freestanding (010)-oriented brookite (Pbca) TiO$_2$ film 2 cation layers thick, Miller indices referred to a 9.2 × 5.4 × 5.1 Å cell, clean surface by HSE06 on r2SCAN+rVV10 geometries (remark: not checked against measurements; these methods wrongly put other TiO2 phases below rutile) -> bulk transformation energy from rutile (P42/mnm) to the polymorph from which the slab was cut -41.7 meV per cation
a free-standing (001) film of 4 cation layers cut from α-PbO2-type (Pbcn) GeO2, indexed on a 4.3 × 5.3 × 4.8 Å cell, bare by PBEsol on r2SCAN+rVV10 geometries (remark: not checked against measurements) -> bulk transformation energy from rutile (P42/mnm) to the polymorph from which the slab was cut 98.0 meV per cation